{"formula": "BAs", "sg": "F-43m", "case": "shear plane (110), shear direction [1-10], remaining stresses zero", "xc": "r2SCAN", "distance between the B-As neighbours that the load stretches most (at 17.5% shear strain) [Å]": 2.091, "distance between the B-As neighbours that the load stretches most (at 21% shear strain) [Å]": 2.099, "distance between the B-As neighbours that the load stretches most (at 24.5% shear strain) [Å]": 2.107, "distance between the B-As neighbours that the load stretches most (at 28% shear strain) [Å]": 2.115, "distance between the B-As neighbours that the load stretches most (at 31.5% shear strain) [Å]": 2.124, "distance between the B-As neighbours that the load stretches most (at 35% shear strain) [Å]": 2.134}